{"formula": "FePt4", "sg": "R-3m", "case": "(10-11) surface, 4.7 Å film", "xc": "GGA-PBEsol", "net moment [μB/atom]": 0.76}